Computed values

Crystal; Space group; System; Functional; Calculated band gap [eV]; measured
tetragonal In₅P₄Sb; I-4; -; mBJ; 1.20; -
tetragonal CaLaCo₄Ge₄; P4/mmm; (101) facet, 11.1 Å thick layer; HSE; 0.00; -
monoclinic Ru₆Pt; C2/m; (100) facet, 8.8 Å thick layer; GGA-PBEsol; 0.00; -
Pd8In; I4/mmm; (110) surface, 5.9 Å film; DFT-LDA; 0.00; -
hexagonal RuCo₂Ni; P-6m2; (11-20) facet, 7.7 Å thick layer; HSE; 0.00; -
hcp Ba; P63/mmc; (10-10) surface, 11.3 Å film; HSE; 0.00; bulk Ba (bcc, Im-3m): band gap = 0 eV (a metal, no gap)
LaPtRhGe₂; -; (100)-oriented slab, ~8 Å thick, indexed on the ordered crystal's axes; GGA-PBEsol; 0.00; -
In3Ga2P3Sb2; Cm; (010) surface, 4.2 Å film; HSE; 2.20; -